With r2SCAN, we obtain for a neutral Te monovacancy (V$_{Te}$) (site 2 of 2) in rhombohedral tetraindium tritelluride (In$_4$Te$_3$) (space group R-3m, #166) (28-atom cell, Te-rich growth conditions) (remark: doubtful) a defect formation enthalpy ΔH$_f$ of 1.67 eV.
With r2SCAN, we obtain for the (010) surface plane of orthorhombic iron tetraboride (FeB$_4$) (space group Pnnm, #58) (film 7.9 angstroms in thickness) (remark: doubtful: it includes the strain energy of another functional's geometry) an E$_{surf}$ of 3.70 J/m^2.
Calculations on In5PAs4 (space group I-4) with PBEsol yield an a of 9.556 Å and a c lattice constant of 6.046 Å.
With PBEsol, we obtain for rhombohedral LuCsS$_2$ (11-20) (space group R-3m, #166) (film 6.0 angstroms in thickness) a CBM depth below vacuum of 1.82 eV.